Compound & Space group & Method & Average volume per atom [Å³/atom] \\
\hline
Ga1 La1 N4 Sc2 & I-42m & r²SCAN & 14 \\
Al1 F1 O4 Sr3 & P4/nmm & r2SCAN+rVV10 & 14 \\
Re3Pt4 & P63/m & r²SCAN & 15 \\
C5 Ti1 W4 & P6_3/mmc & r²SCAN & 10 \\
NaLuPt6Au2B2 & P6/mmm & r²SCAN & 16 \\
Al4Sb3As & I-42m & r2SCAN+rVV10 & 27 \\
Mg3 Sr1 Te5 Zn1 & P2_13 & r2SCAN+rVV10 & 32 \\
Nb1 Rb1 Te2 & P6_3/mmc & r2SCAN+rVV10 & 29 \\